Calculations on Cd2SbAt (space group I-42d) with r2SCAN shifted to the HSE06 gap with spin–orbit coupling yield a theoretical onset above band gap of 0.20 eV, an onset of direct absorption at 10 per μm of 2.11 eV, a direct absorption at 589 nm of 9.8 per μm and an efficiency of an ideal solar cell 0.5 μm thick by direct absorption of 16.7 %.

With r2SCAN+rVV10, we obtain for C20H20N4O6S2 (space group P-1) an energy of formation of -0.3 eV/atom.

Calculations on C22H16N2O14 (space group P-1) with r2SCAN+rVV10 shifted to the HSE06 gap yield a refractive index at long wavelengths of 1.81, an electronic permittivity of 3.29, a refractive index at 589 nm of 1.88, a birefringence at long wavelengths of 0.427, a birefringence at 589 nm of 0.501 and a Abbe number of 15.

Calculations on SrPd9Pt3 (space group C2/m) with r²SCAN yield a states at the Fermi level of 1.16 per eV per atom.

With r²SCAN, we obtain for Zr6As2S (space group C2/m) an elastic constant (C44) of 78.3 GPa, an elastic constant (C55) of 62.4 GPa, an elastic constant (C66) of 95.0 GPa, an elastic constant (C15) of 2.3 GPa, an elastic constant (C25) of -0.2 GPa and an elastic constant (C35) of -4.9 GPa.

With r²SCAN, we obtain for Y3Pd2Ga4 (space group C2/m) a unscreened plasma energy of free electrons of 2.92 eV, a least unscreened plasma energy over polarisations of 2.13 eV, a lowest plasmon of 13.62 eV, a plasmonic quality −ε1/ε2 at 633 nm of 0.38, a sunlight absorbed by an opaque piece of 42 % and a daylight through a 10 nm film of 29 %.

Calculations on Mg8Ag2In (space group Imm2) with r²SCAN yield an elastic constant (C11) of 96.3 GPa, an elastic constant (C12) of 22.9 GPa, an elastic constant (C13) of 34.4 GPa, an elastic constant (C22) of 73.9 GPa, an elastic constant (C23) of 43.8 GPa and an elastic constant (C33) of 67.4 GPa.

With r²SCAN, we obtain for Mg2TeO5 (space group C2/c) a distance to the next valence band of 0.14 eV.